compound; space group; case; functional; conduction band minimum below the vacuum level [eV]
GaScAlN3; I4mm; (110) slab, 8.6 Å film; PBE; 2.51
GaAlO3; Cc; (010) surface, 5.6 Å film; r2SCAN; 3.60
costibite CoSbS; Pmn21; (100) surface, 3.6 Å film; PBE; 4.63
CdHg4ZnSe6; Cm; (010) surface, 6.4 Å film; PBE+D3(BJ); 4.11